DFT results

Q: What does PET-OMat-S (machine-learned potential) give for Pt5Ge (space group C2/m, #12)?
A: The formation energy is -0.17 eV/atom.